Computed values

crystal, space group, case, theory, remark, result
otherwise clean Si0.5Ge0.5(001)-(2×1) strained to the Si lattice constant (−2.0%), -, "reaction H* + H* → H2(g) (recombinative desorption) at the two atoms of one dimer (Si-H and Ge-H), 2.36 nm² slab cell", transition-state theory on RPBE//r2SCAN+rVV10, r2SCAN+rVV10 missed its lab check on barriers; a higher saddle may lie on the way; one random arrangement of the alloy; other bonds change too; the reference surface relaxed to a lower form; the surface rearranged as it relaxed, "log k (base 10, s⁻¹), 400 °C 0.1; log k (base 10, s⁻¹), 600 °C 3.2; log k (base 10, s⁻¹), 800 °C 5.2; log k (base 10, s⁻¹), 1000 °C 6.5"
lanthanum titanium germanide LaTiGe3, No. 194, after r2SCAN structural relaxation, DFT-r2SCAN, -, mean Fermi velocity v_F 5.28 ×10⁵ m/s
V_O–2F complex near the a-SiO2/a-InGaZnO4 interface in model 2, -, 1.7 Å into the a-SiO2 from interface 1, HISS, one site in one model; not checked against measurements, "total binding energy with respect to 2 isolated F atoms (positive = stable), with the charge state held at 0 12.05 eV; binding energy of 2 F relative to free atoms (positive = bound), with the Fermi level at the conduction band minimum of amorphous InGaZnO4 12.05 eV"
gallium–lutetium neutral-atom pair in isolation, -, lowest-energy spin-unrestricted solution found, scalar-relativistic MP2, unlike r2SCAN's, excess of α over β electrons at an interatomic distance of 1.5 Å 0.00; excess of α over β electrons at an interatomic distance of 1.6 Å 0.00
clean Ru(0001), -, "HfCl4 adsorbed on a full inhibitor layer of pivalic acid (bound by tBuCOOH → C5H9O2* + ½ H2; 3.8 per nm²), lateral cell area: 1.57 nm²", rev-vdW-DF2//r2SCAN+rVV10, not checked against measurements, E_ads of the molecule (negative = bound) -0.44 eV
bare Si(100)-p(2x2) slab with buckled dimers compared with an amorphous HfO2 slab terminated by 6.7 OH per nm², -, "initial uptake of BCl3 with no inhibitor, precursor pressure at the surface 10 Pa", transition-state theory on HSE06-D3(BJ)//r2SCAN+rVV10 (no better than guessing on published processes), "r2SCAN+rVV10 missed its lab check on sticking probabilities; first steps on ideal surfaces, not a film's selectivity; one patch of a glass that a learned potential made; the limits are for a further step that takes 1 s or no time; this approach missed its lab check on selectivity; uptake on HfO2 may be too high; uptake on bare Si may be too high", "lower limit of the log10 uptake rate ratio (bare Si/HfO2) at 600 °C -2.5; upper limit of the log10 uptake rate ratio, bare Si vs. HfO2, at 600 °C 0.0"
"indium zinc oxide (amorphous, 1 In per 3 Zn)", -, "In atom (bonded to 5 O at 2.11 to 2.22 Å), pristine, quenched model 1", DFT-r2SCAN, "such values missed their lab check, which had only other elements; a learned potential made the glass", ¹¹⁵In quadrupolar coupling constant C_Q 232 MHz; EFG asymmetry parameter η 0.68
gas-phase reaction Ti(MeCp)(OtBu)3 → Ti(MeCp)(OH)(OtBu)2 + Me2C=CH2, -, -, r2SCAN-D4//PBE0-D3(BJ), not checked against measurements, enthalpy change of the reaction at 298 K 76.5 kJ mol⁻¹
gas-phase dissociative electron attachment e⁻ + Al(acac)3 → Al(acac)2⁻ + acac, -, acac: acetylacetonato, ωB97M-V//ωB97X-D3(BJ), not checked against measurements; a ground state's spin is unsure; spin-contaminated, reaction threshold energy from thermochemistry at 0 K 3.48 eV
Σ5 (310)[001] symmetric tilt grain boundary in diamond-cubic Si, -, -, DFT-r2SCAN, not checked against measurements, "work of separation, W_sep 2.89 J m⁻²"
wolfram, No. 229, "F interstitial at a ⟨100⟩ edge dislocation, b = ⟨100⟩, line direction ⟨011⟩, slip plane (011), defect spacing of 8.9 Å along the line", DFT-PBEsol, -, bulk value of the shortest F bond length 2.01 Å; Löwdin charge of F in the bulk -0.27 e
"Mo single atom on pristine 2D hexagonal bilayer SiO2, free-standing", -, -, rev-vdW-DF2 on r2SCAN+rVV10 geometries, the same calculation in r2SCAN+rVV10 missed its lab check, "depth of the deepest binding site below the free-atom energy (positive if bound) 0.18 eV; transition-state energy relative to the isolated atom, for passage through the sheet 0.97 eV"
wurtzite Al0.67Sc0.33N(0001) film sandwiched between two Pt(111) electrodes under short-circuit boundary conditions, -, "8 cation planes thick, ordered alloy with zigzag chains of the rarer cation, fcc Pt strained to fit the film, abrupt single-domain model, with 1/3 N added for each outermost cation at its top interface, polarized toward the top interface", r2SCAN+rVV10, not checked against measurements, zero-field P_z of the mid-film structure (layered hexagonal reference) 107.3 μC/cm2; mid-film electric displacement 108.3 μC/cm2; through-thickness strain in the middle of the film relative to bulk strained to the same in-plane lattice 0.1 %; average out-of-plane polar off-centering of cations relative to anions in the bulk 0.50 Å
hydroxylated m-ZrO2(-111) with 4.5 bridging OH/nm², -, "reaction Ru(tmm)(CO)3 → Ru(tmm)(CO)2* + CO (Ru(tmm)(CO)3 = tricarbonyl(trimethylenemethane)ruthenium) at a full inhibitor layer of trimethoxy(propyl)silane (bound by Si(nPr)(OMe)3 + H* → SiC5H13O2* + CH4O; 2.3 per nm²), less one molecule per cell,, A = 1.33 nm², P = 10 Pa", transition-state theory on optB88-vdW//r2SCAN+rVV10, not checked against measurements; with estimated vibrations, "log10(r_net / s⁻¹) per site at 150 °C, competing reactions neglected -10.4; log10(r_net / s⁻¹) per site at 250 °C, competing reactions neglected -7.2; log10(r_net / s⁻¹) per site at 350 °C, competing reactions neglected -6.1"
aluminium, No. 225, "substitutional As on the Al site at the (111) intrinsic stacking fault, referenced to the corresponding site in the bulk crystal", RPBE on rescaled r2SCAN geometries (VASP), not checked against measurements, relative energy of the site with local hexagonal stacking at a distance of 1.2 Å from the middle of the fault -0.089 eV; segregation energy in a cubic-stacked layer 3.5 Å from the fault centre -0.011 eV
the reaction CCN* → CN* + C* on Si-terminated PtSi(011) (axes b < a < c), -, -, harmonic transition-state theory on r2SCAN+rVV10//rev-vdW-DF2, the same calculation in rev-vdW-DF2 missed its lab check on barriers; the surface itself rearranges, "200 °C forward rate constant, log10(k/s⁻¹) -11.6; 300 °C forward rate constant, log10(k/s⁻¹) -7.4; 400 °C forward rate constant, log10(k/s⁻¹) -4.4; log10 of the site-normalized backward rate constant in s⁻¹ at unit coverages, 300 °C 0.4"